Computed values

When silicon-site zinc (Zn(Si)) in tetragonal La2Ni2GeSi [P4mm] (substituted fraction x = 1/4) is calculated with rev-vdW-DF2, the electronic density of states near the Fermi level (within about 0.4 eV) is 0.815 states/eV per atom.
When hexagonal zirconium nickel carbide (Zr4NiC3) [P63/mmc] is calculated with DFT-PBEsol, the electronic density of states near the Fermi level (within about 0.4 eV) is 0.317 states/eV per atom.